Simulation summary

compound & symmetry & system & method & remark & E_vac − E_CBM [eV] \\
\hline
Rb2AgCl7 & C2/m & (100) facet, 10.0 Å film & rev-vdW-DF2 & - & 5.4 \\
lithium azide (LiN3) & - & (010) facet, 9.9 Å film & optB86b-vdW & - & 2.0 \\
FrPbCO3F & P-6m2 & (11-20) surface, 13.5 Å film & DFT (LDA) & - & 2.6 \\
fergusonite GdNbO4 & - & (110) facet, 4.8 Å film & HSEsol & - & 1.7 \\
ordered PtS1.5Se0.5 & Cm & ultrathin sheet, 1 layer & rVV10 & doubtful & 5.0 \\
WMoS2Se2 & C2/m & ultrathin sheet, 3 layers & DFT-r2SCAN & doubtful & 3.7 \\
Al2BAs3 & Imm2 & (010) facet, 5.7 Å film & DFT (LDA) & - & 4.6 \\
BaSF & C2/m & (100) facet, 5.9 Å film & DFT-HSE06 & - & 1.1 \\
Cd2OS & Cmc2_1 & (110) facet, 7.0 Å film & DFT-PBEsol & doubtful: the cells may differ in a second way, such as a distortion that only some of them made, so their differences needn't come from the stated change & 4.7 \\
GeO2 & - & (001) film, about 10 Å thick & DFT-r2SCAN & - & 5.4 \\
ordered InP0.4As0.6 & C2 & (100) facet, 9.5 Å film & DFT-HSE06 & - & 3.5 \\
Sc2S3 & C2/c & (010) surface, 10.8 Å film & r2SCAN+D3(BJ) & - & 4.1 \\
BiTeS & C2/m & (010) surface, 4.3 Å film & rMS-RPBEl & - & 4.0 \\
ordered Rb0.8K0.2F & I4/m & (001) facet, 11.1 Å film & HISS & - & 0.4 \\
GaBNP & P3m1 & (11-20) facet, 9.5 Å film & HSE12s+SOC & - & 3.4 \\
CdZn2S2Se & P6_3mc & (10-10) facet, 6.8 Å film & DFT-HSE06 & - & 3.6 \\
Cu2SnCl6 & - & ultrathin sheet & DFT (LDA) & - & 5.5 \\
ZnMoO4 & - & ultrathin sheet & N12 & - & 4.7 \\
Mg3MoN4 & C2/m & (100) facet, 9.0 Å film & r2SCAN+D3(BJ) & - & 2.4 \\
CdI2 & P-3m1 & ultrathin sheet, 3 layers & DFT (LDA) & - & 4.3 \\
Mg3Hf2TiN6 & - & (100)-oriented film, about 13 Å thick (on the ordered crystal's own axes) & DFT-PBEsol & - & 3.1 \\
LaOH & R-3m & (11-20) surface, 6.0 Å film & HISS & - & 1.0 \\
MgF2 & - & (110)-oriented film, about 10 Å thick, with Br for the outermost F & TASK & - & 1.1 \\
K2IrO4 & C2/m & (001) surface, 5.8 Å film & r2SCAN+D3(BJ) & - & 3.0 \\
AuCoF6 & - & neutral fluorine vacancy defect (site 2 of 3) in a sheet, 32-atom cell & DFT-HSE06 & doubtful & 7.4 \\
TeO2 & Fdd2 & (010) facet, 13.2 Å film & DFT-PBEsol & - & 2.9 \\
ZnWO4 & P2_1/c & (010) facet, 11.7 Å film & DFT-HSE06 & - & 4.5 \\
SbAsTe3 & Pnma & ultrathin sheet, 2 layers & PBEsol+D3 & - & 3.9 \\
Ca2AlNbO6 & P21/c & (010) surface, 8.1 Å film & DFT-PBEsol & - & 3.2 \\
Ga2AlAsSe3 & Cm & (010) facet, 7.7 Å film & DFT-HSE06 & doubtful: the cells may differ in a second way, such as a distortion that only some of them made, so their differences needn't come from the stated change & 3.9 \\
MgCu2SiSSe3 & Cm & (010) surface, 7.9 Å film & DFT-r2SCAN & - & 3.7 \\
NaH3ZnO3 & P4_2bc & (110) facet, 7.6 Å film & HSEsol & - & 2.5 \\